{"formula": "the reaction CHCHCCHO* + O* → CHCHCCO* + OH* on Cu(111)", "xc": "harmonic transition-state theory on RPBE//rev-vdW-DF2", "log10 k_fwd (s⁻¹ per site, unit coverages) at 200 °C": -1.1, "log10 k_fwd (s⁻¹ per site, unit coverages) at 300 °C": 1.4, "log10 k_fwd (s⁻¹ per site, unit coverages) at 400 °C": 3.2, "log10 of the reverse reaction rate per site in s⁻¹ at unit coverages and 300 °C": -3.2}
{"formula": "CH3CCH* → CH2CCH* + H* on the N-terminated ε-TaN(10-11) surface", "xc": "harmonic transition-state theory on r2SCAN+rVV10//rev-vdW-DF2", "remark": "the same calculation in rev-vdW-DF2 missed its lab check on barriers", "log10 of the forward rate constant in s⁻¹ at 200 °C": 9.2, "log10 of the forward rate constant in s⁻¹ at 300 °C": 9.9, "log10 of the forward rate constant in s⁻¹ at 400 °C": 10.4, "log10 of the reverse reaction rate per site in s⁻¹ at unit coverages and 300 °C": 1.9, "log10 of the fraction of gas-phase collisions with the surface that lead to reaction at 300 °C": 0.0}
{"formula": "the reaction Zr(Cp)* → Zr(cyclo[CCHCHCHCH])* + H* on Si-terminated ZrSi2(021) (axes c < a < b)", "xc": "harmonic transition-state theory on optB88-vdW//rev-vdW-DF2", "remark": "the same calculation in rev-vdW-DF2 missed its lab check on barriers", "log10 of the forward rate constant in s⁻¹ at 200 °C": -6.0, "log10 of the forward rate constant in s⁻¹ at 300 °C": -2.9, "log10 of the forward rate constant in s⁻¹ at 400 °C": -0.6, "log10 of the reverse reaction rate per site in s⁻¹ at unit coverages and 300 °C": 0.6}
{"formula": "surface reaction pentane-2,4-dionate(a) → CH3CCHC(CH3)O(a) + O(a) over Al/Sc-terminated Al3Sc(111)", "case": "acac: acetylacetonate", "xc": "harmonic transition-state theory on RPBE//rev-vdW-DF2", "log10 of the forward rate constant in s⁻¹ at 200 °C": 5.9, "log10 of the forward rate constant in s⁻¹ at 300 °C": 7.0, "log10 of the forward rate constant in s⁻¹ at 400 °C": 7.8, "log10 of the reverse reaction rate per site in s⁻¹ at unit coverages and 300 °C": -4.1}
{"formula": "reaction Ti(N(CH3)2)2* → Ti(N(CH3)2)* + N(CH3)2* on Si/Ti-terminated C54-TiSi2(131) (axes a < b < c)", "xc": "harmonic transition-state theory on RPBE//rev-vdW-DF2", "log10 of the forward rate constant in s⁻¹ at 200 °C": -4.8, "log10 of the forward rate constant in s⁻¹ at 300 °C": -1.7, "log10 of the forward rate constant in s⁻¹ at 400 °C": 0.5, "log10 of the reverse reaction rate per site in s⁻¹ at unit coverages and 300 °C": 5.6}
{"formula": "reaction Cu(dmap)2* → Cu(CH3N(CH3)CH2C(CH3)O)(dmap)* + H* on Al-terminated θ-CuAl2(001) precovered with 21.9 Cu per nm²", "case": "1.83 nm² cell, dmap: 1-dimethylamino-2-propoxide", "xc": "harmonic transition-state theory on optB88-vdW//rev-vdW-DF2", "remark": "the same calculation in rev-vdW-DF2 missed its lab check on clean surfaces' barriers; the surface itself rearranges; a bond is so stretched that an adsorbate may be little more than its pieces; the layer has a lower arrangement that the search missed; the barrier may be far too high, as the path may not begin at the reactant's lowest pose; the layer rearranges into a lower form than its reference; the layer is metastable; may be too fast, as any rise to the separated fragments isn't counted", "log10 of the forward rate constant in s⁻¹ at 200 °C": 0.3, "log10 of the forward rate constant in s⁻¹ at 300 °C": 2.6, "log10 of the forward rate constant in s⁻¹ at 400 °C": 4.3}
{"formula": "reaction CH2C(O)O* + O* → CHC(O)O* + OH* on the Rh(211) surface", "xc": "harmonic transition-state theory on optB88-vdW//rev-vdW-DF2", "remark": "the same calculation in rev-vdW-DF2 missed its lab check on barriers", "log10 k_fwd (s⁻¹ per site, unit coverages) at 200 °C": -1.9, "log10 k_fwd (s⁻¹ per site, unit coverages) at 300 °C": 0.6, "log10 k_fwd (s⁻¹ per site, unit coverages) at 400 °C": 2.4, "log10 of the reverse reaction rate per site in s⁻¹ at unit coverages and 300 °C": 0.4}
{"formula": "H2* + F* → HF* + H* on an Si/Ti-terminated Ti5Si3(0001) slab", "xc": "harmonic transition-state theory on r2SCAN+rVV10//rev-vdW-DF2", "remark": "the same calculation in rev-vdW-DF2 missed its lab check on barriers; run without spin, with rev-vdW-DF2's change with spin added; the program warned about an electronic state; a much lower path may exist", "log10 k_fwd (s⁻¹ per site, unit coverages) at 200 °C": -18.4, "log10 k_fwd (s⁻¹ per site, unit coverages) at 300 °C": -13.0, "log10 k_fwd (s⁻¹ per site, unit coverages) at 400 °C": -9.3, "log10 of the reverse reaction rate per site in s⁻¹ at unit coverages and 300 °C": -3.3}
{"formula": "reaction CH2CHCHCH2O* + O* → CH2CHCCH2O* + OH* on the Ru(10-11) surface", "xc": "harmonic transition-state theory on optB88-vdW//rev-vdW-DF2", "remark": "the same calculation in rev-vdW-DF2 missed its lab check on barriers", "log10 k_fwd (s⁻¹ per site, unit coverages) at 200 °C": 1.6, "log10 k_fwd (s⁻¹ per site, unit coverages) at 300 °C": 3.7, "log10 k_fwd (s⁻¹ per site, unit coverages) at 400 °C": 5.2, "log10 of the reverse reaction rate per site in s⁻¹ at unit coverages and 300 °C": 4.5}
{"formula": "surface reaction Si3H8* → SiH3SiHSiH3* + H* on the Si-terminated MnP-type RhSi(011) surface (axes b < a < c)", "xc": "harmonic transition-state theory on rev-vdW-DF2", "remark": "this method missed its lab check on barriers; it probably has a faster way to split", "log10 of the forward rate constant in s⁻¹ at 200 °C": 5.7, "log10 of the forward rate constant in s⁻¹ at 300 °C": 7.4, "log10 of the forward rate constant in s⁻¹ at 400 °C": 8.6, "log10 of the fraction of gas-phase collisions with the surface that lead to reaction at 300 °C": -1.8}
{"formula": "loss of one H atom from adsorbed SiHF3 to the Ni/Si-terminated NiSi(111) surface, leaving SiF3* and H*", "xc": "harmonic transition-state theory on rev-vdW-DF2", "remark": "this method missed its lab check on barriers", "log10 of the forward rate constant in s⁻¹ at 200 °C": 7.8, "log10 of the forward rate constant in s⁻¹ at 300 °C": 8.4, "log10 of the forward rate constant in s⁻¹ at 400 °C": 8.8, "log10 of the reverse reaction rate per site in s⁻¹ at unit coverages and 300 °C": -0.7, "log10 of the fraction of gas-phase collisions with the surface that lead to reaction at 300 °C": -4.9}
{"formula": "elementary step cyclo[CCHCH2CH2CHCH]* → cyclo[CCHCH2CHCHCH]* + H* on the Co(0001) surface", "xc": "harmonic transition-state theory on RPBE//rev-vdW-DF2", "log10 of the forward rate constant in s⁻¹ at 200 °C": 9.3, "log10 of the forward rate constant in s⁻¹ at 300 °C": 9.9, "log10 of the forward rate constant in s⁻¹ at 400 °C": 10.4, "log10 of the reverse reaction rate per site in s⁻¹ at unit coverages and 300 °C": 8.1}
{"formula": "splitting of chemisorbed Ir(CH2CHCHCH2) into a iridium adatom and adsorbed CH2CHCHCH2 on Ir(211)", "xc": "harmonic transition-state theory on r2SCAN+rVV10//rev-vdW-DF2", "remark": "the same calculation in rev-vdW-DF2 missed its lab check on barriers; the barrier may be too low, as DFT didn't follow the whole path; the saddle is mainly another motion than the bond's breaking", "log10 of the forward rate constant in s⁻¹ at 200 °C": 2.0, "log10 of the forward rate constant in s⁻¹ at 300 °C": 3.8, "log10 of the forward rate constant in s⁻¹ at 400 °C": 5.1, "log10 of the reverse reaction rate per site in s⁻¹ at unit coverages and 300 °C": 3.7}
{"formula": "the reaction NH3* + Br* → NH2* + HBr* on Si-terminated NbSi2(10-12)", "xc": "harmonic transition-state theory on r2SCAN+rVV10//rev-vdW-DF2", "remark": "the same calculation in rev-vdW-DF2 missed its lab check on barriers", "log10 k_fwd (s⁻¹ per site, unit coverages) at 200 °C": -0.2, "log10 k_fwd (s⁻¹ per site, unit coverages) at 300 °C": 2.1, "log10 k_fwd (s⁻¹ per site, unit coverages) at 400 °C": 3.6, "log10 of the reverse reaction rate per site in s⁻¹ at unit coverages and 300 °C": 9.1}
{"formula": "decomposition of adsorbed Mo(C6H6)(CO)3 to adsorbed Mo(C6H6)(CO)2 and adsorbed CO on the Mo(110) surface", "xc": "harmonic transition-state theory on RPBE//rev-vdW-DF2", "remark": "it probably has a faster way to split", "log10 of the forward rate constant in s⁻¹ at 200 °C": 7.7, "log10 of the forward rate constant in s⁻¹ at 300 °C": 8.7, "log10 of the forward rate constant in s⁻¹ at 400 °C": 9.3, "log10 of the reverse reaction rate per site in s⁻¹ at unit coverages and 300 °C": 3.8, "log10 of the fraction of gas-phase collisions with the surface that lead to reaction at 300 °C": 0.0}
{"formula": "the reaction HCO* → CH* + O* on Co/Si-terminated CoSi(100) precovered with 13.7 Si per nm²", "case": "1.17 nm² cell", "xc": "harmonic transition-state theory on rev-vdW-DF2", "remark": "this method missed its lab check on clean surfaces' barriers; the surface itself rearranges; the barrier may be far too high, as the path may not begin at the reactant's lowest pose", "log10 of the forward rate constant in s⁻¹ at 200 °C": -1.4, "log10 of the forward rate constant in s⁻¹ at 300 °C": 1.2, "log10 of the forward rate constant in s⁻¹ at 400 °C": 3.0}